## rhombohedral Y$_{5}$Sc$_{3}$Bi$_{6}$As$_{2}$ (R$\bar{3}$m)
DFT (PBEsol) results
formation energy: -0.95 eV per atom